Simulation summary

At the r2SCAN level, an O atom (bonded to 2 Ga and 1 Zn; 2.47 Å from the defect) at interstitial H (charge +1; as a hydroxyl; nearest metals Ga at 2.3 Å, Zn at 2.6 Å, In at 2.6 Å, Zn at 3.1 Å and Zn at 3.4 Å) in low-density a-InGaZnO<sub>4</sub> (ρ = 5.24 g/cm³) (remark: not checked against measurements; a learned potential made the glass; without the cell's charged background, about 0.2 eV higher per unit of positive charge; with the core hole its sign may differ) shows an initial-state O 1s binding-energy shift (relative to its element's mean in the defect-free film) of 0.19 eV and an initial-state O 1s binding-energy shift (relative to the same atom without the defect) of 0.15 eV.
At the r2SCAN level, an O atom (bonded to 1 In and 2 Ga; to 2 In and 2 Ga without the defect; 3.82 Å from the defect) at interstitial H (charge -1; as a hydroxyl; nearest metals In at 2.4 Å, In at 2.6 Å, In at 2.7 Å, In at 2.8 Å and Ga at 3.1 Å) in amorphous In-Ga-O with In:Ga = 2:1 (remark: not checked against measurements; a learned potential made the glass; metals trap two of the electrons, and in HSE06 such forms are almost never as stable as charge +1; without the cell's charged background, about 0.2 eV higher per unit of positive charge; with the core hole its sign may differ) shows an initial-state O 1s binding-energy shift (relative to its element's mean in the defect-free film) of -0.47 eV and an initial-state O 1s binding-energy shift (relative to the same atom without the defect) of 0.03 eV.
According to PBEsol on HSE06 geometries, the model's only O atom bonded to two Al, one In and one Zn in the amorphous Al2O3 in a stack of all-amorphous Al<sub>2</sub>O<sub>3</sub>-on-InGa<sub>3</sub>Zn<sub>2</sub>O<sub>8</sub> stack (remark: atoms' shifts narrowly missed their lab check; one small model of the interface; includes this model's interface dipole) has an initial-state O 1s binding-energy shift (relative to the mean line inside the amorphous InGa3Zn2O8) of -0.59 eV.
According to r2SCAN, an O atom (bonded to 3 In; 3.10 Å from the defect) at an O vacancy holding two H (charge 0; as two H on metals; the missing O was bonded to 2 In, 1 Ga and 1 Zn; nearest metals Zn at 1.9 Å, Ga at 2.1 Å, In at 2.5 Å, In at 3.1 Å and In at 3.6 Å) in amorphous indium gallium zinc oxide with an atomic ratio of In:Ga:Zn = 3:2:1 (remark: not checked against measurements; a learned potential made the glass; with the core hole its sign may differ) has an initial-state O 1s binding-energy shift (relative to its element's mean in the defect-free film) of -0.48 eV and an initial-state O 1s binding-energy shift (relative to the same atom without the defect) of 0.03 eV.
According to r2SCAN, an O atom (bonded to 3 Ga; 2.39 Å from the defect) at an O vacancy holding one H (charge -1; as H on metal; the missing O was bonded to 3 Ga; nearest metals Ga at 1.1 Å, Ga at 1.6 Å, Ga at 2.5 Å, Ga at 3.1 Å and Ga at 3.4 Å) in amorphous form of Ga<sub>2</sub>O<sub>3</sub> (remark: not checked against measurements; a learned potential made the glass; metals trap two of the electrons, and in HSE06 such forms are almost never as stable as charge +1; without the cell's charged background, about 0.2 eV higher per unit of positive charge; with the core hole its sign may differ) has an initial-state O 1s binding-energy shift (relative to its element's mean in the defect-free film) of 0.07 eV and an initial-state O 1s binding-energy shift (relative to the same atom without the defect) of 0.20 eV.
According to r2SCAN, an O atom (bonded to 3 In and 1 Ga; 2.52 Å from the defect) at an O vacancy holding one H (charge -1; as H on metal; the missing O was bonded to 1 In and 2 Ga; nearest metals Ga at 2.0 Å, In at 2.1 Å, Ga at 2.2 Å, Ga at 2.6 Å and Ga at 3.4 Å) in amorphous indium gallium zinc oxide with an atomic ratio of In:Ga:Zn = 2:3:1 (remark: not checked against measurements; a learned potential made the glass; it may ionize in a larger cell; metals trap two of the electrons, and in HSE06 such forms are almost never as stable as charge +1; without the cell's charged background, about 0.2 eV higher per unit of positive charge; with the core hole its sign may differ) has an initial-state O 1s binding-energy shift (relative to its element's mean in the defect-free film) of -0.15 eV and an initial-state O 1s binding-energy shift (relative to the same atom without the defect) of -0.21 eV.
According to r2SCAN, an O atom (bonded to 1 In and 2 Ga; 3.31 Å from the defect) at interstitial H (charge +1; as a hydroxyl; nearest metals Ga at 2.5 Å, Ga at 2.6 Å, In at 2.7 Å, Ga at 2.7 Å and In at 2.9 Å) in amorphous In-Ga-O with In:Ga = 1:2 (remark: not checked against measurements; a learned potential made the glass; includes a lasting rearrangement of the glass; without the cell's charged background, about 0.2 eV higher per unit of positive charge; with the core hole its sign may differ) has an initial-state O 1s binding-energy shift (relative to its element's mean in the defect-free film) of 0.02 eV and an initial-state O 1s binding-energy shift (relative to the same atom without the defect) of 0.00 eV.
At the r2SCAN level, an O atom (bonded to 1 In, 1 Ga and 1 Zn; 2.23 Å from the defect) at interstitial H (charge +1; as a hydroxyl; nearest metals Ga at 2.4 Å, In at 2.6 Å, In at 2.7 Å, In at 3.0 Å and Ga at 3.3 Å) in amorphous indium gallium zinc oxide with an atomic ratio of In:Ga:Zn = 2:2:1 (remark: not checked against measurements; a learned potential made the glass; includes a lasting rearrangement of the glass; without the cell's charged background, about 0.2 eV higher per unit of positive charge; with the core hole its sign may differ) shows an initial-state O 1s binding-energy shift (relative to its element's mean in the defect-free film) of -0.04 eV and an initial-state O 1s binding-energy shift (relative to the same atom without the defect) of 0.00 eV.
According to r2SCAN, an O atom (bonded to 2 Ga and 1 Zn; 3.66 Å from the defect) at an O vacancy holding one H (charge +1; as H on metal; the missing O was bonded to 1 In and 2 Ga; nearest metals Ga at 1.9 Å, Ga at 1.9 Å, In at 2.7 Å, Zn at 3.4 Å and In at 3.5 Å) in amorphous In-Ga-Zn oxide (In:Ga:Zn = 1:3:2) (remark: not checked against measurements; a learned potential made the glass; without the cell's charged background, about 0.2 eV higher per unit of positive charge; with the core hole its sign may differ) has an initial-state O 1s binding-energy shift (relative to its element's mean in the defect-free film) of 0.69 eV and an initial-state O 1s binding-energy shift (relative to the same atom without the defect) of 0.04 eV.
According to r2SCAN, an O atom (bonded to 1 In, 1 Ga and 2 Zn; 3.41 Å from the defect) at an O vacancy holding two H (charge +2; as one H on metal and a hydroxyl; the missing O was bonded to 1 In, 2 Ga and 1 Zn; nearest metals Zn at 1.8 Å, In at 2.0 Å, Ga at 2.4 Å, Ga at 2.8 Å and Ga at 3.2 Å) in amorphous indium gallium zinc oxide with an atomic ratio of In:Ga:Zn = 1:2:1 (remark: not checked against measurements; a learned potential made the glass; includes a lasting rearrangement of the glass; without the cell's charged background, about 0.2 eV higher per unit of positive charge; with the core hole its sign may differ) has an initial-state O 1s binding-energy shift (relative to its element's mean in the defect-free film) of 0.00 eV and an initial-state O 1s binding-energy shift (relative to the same atom without the defect) of -0.01 eV.
At the r2SCAN level, an O atom (bonded to 3 In and 1 Zn; to 2 In and 1 Zn without the defect; 2.65 Å from the defect) at an O vacancy (charge +2; the missing O was bonded to 2 In and 2 Zn; nearest metals In at 2.2 Å, Zn at 2.3 Å, Zn at 2.4 Å, In at 2.6 Å and Zn at 3.4 Å) in amorphous In-Zn-O with In:Zn = 1:2 (remark: not checked against measurements; a learned potential made the glass; includes a lasting rearrangement of the glass; without the cell's charged background, about 0.2 eV higher per unit of positive charge; with the core hole its sign may differ) shows an initial-state O 1s binding-energy shift (relative to its element's mean in the defect-free film) of 0.47 eV and an initial-state O 1s binding-energy shift (relative to the same atom without the defect) of 0.69 eV.
At the PBEsol on HSE06 geometries level, the model's only O atom bonded to two Zn, one Ga and one Hf in the amorphous In3GaZn2O8 in a stack of amorphous HfO2 on amorphous In3GaZn2O8 (remark: atoms' shifts narrowly missed their lab check; one small model of the interface) shows an initial-state O 1s binding-energy shift (relative to the mean line inside the amorphous In3GaZn2O8) of 0.30 eV.